formula & symmetry & system & functional & result \\
\hline
CoAlCu$_{10}$ & #189 & - & r2SCAN meta-GGA & reflectance at 589 nm 72.90 %; extinction coefficient at 589 nm 4.156; refractive index at 193 nm 1.047; extinction coefficient at 193 nm 1.754 \\
Al$_{2}$InP$_{3}$ & #12 & external pressure of 0.5 GPa & DFT (PBEsol) & volume 22.2 Å³/atom \\
CoNiSi & #129 & - & DFT (PBEsol) & net magnetic moment 0.12 μB/atom \\
GaRuZr$_{4}$ & #124 & - & DFT (PBEsol) & formation energy -0.40 eV/atom \\
MgCd$_{5}$Se$_{4}$Te$_{2}$ & #156 & - & PET-OMAD-S (machine-learned potential) & volume 29.8 Å³/atom \\
Ge$_{2}$Si & #194 & - & GFN1-xTB (tight binding) & volume 17.8 Å³/atom \\
MoHfSi & #189 & - & r2SCAN meta-GGA & lattice constant a 7.025 Å; lattice constant c 3.453 Å; density 10.21 g/cm³; mean distance to the nearest neighbour 2.622 Å \\
WAu3 & Pmmn & +1.5% uniaxial strain along [010] & DFT (PBEsol) & density of states within about 0.2 eV of the Fermi level 1.072 states/eV per atom; energy relative to the unstrained cell 1.446 meV/atom; uniaxial stress, positive in tension 1.832 GPa \\